{"formula": "H_i point defect near the interface of a-HfO2 on a-SiO2", "case": "2.5 Å from interface 2 in a-SiO2, bonded to 1 O for q = +1 and to 1 Si for q = -1", "xc": "HSE06", "remark": "one site in one model; includes a wider rearrangement of the stack; not converged with the cell's size; this method missed its lab check", "thermodynamic transition level ε(+1/-1) relative to the valence band maximum of amorphous HfO2 [eV]": 3.68, "depth of the (+1/-1) defect level below the conduction band edge of amorphous HfO2 [eV]": 1.88, "thermodynamic transition level ε(+1/-1) relative to the valence band maximum of amorphous SiO2 [eV]": 4.17, "depth of the (+1/-1) defect level below the conduction band edge of amorphous SiO2 [eV]": 3.30}
{"formula": "H_i point defect near the interface of a-HfO2 on a-Al2O3", "case": "0.3 Å from interface 2 in a-Al2O3, bonded to 1 O for q = +1 and to 2 Hf for q = -1", "xc": "HSE06", "remark": "one site in one model; a metastable level; its depth differs with its charge; this method missed its lab check", "thermodynamic transition level ε(+1/0) relative to the valence band maximum of amorphous HfO2 [eV]": 5.18, "depth of the (+1/0) defect level below the conduction band edge of amorphous HfO2 [eV]": 0.38, "thermodynamic transition level ε(+1/0) relative to the valence band maximum of amorphous Al2O3 [eV]": 4.95, "depth of the (+1/0) defect level below the conduction band edge of amorphous Al2O3 [eV]": 0.49}